When neutral Pd_Ni in NiPdSi4 (R-3m) (24-atom supercell, elemental reference states) is calculated with GGA-PBE (remark: doubtful: it includes the strain energy of another functional's geometry), the formation enthalpy is 0.76 eV.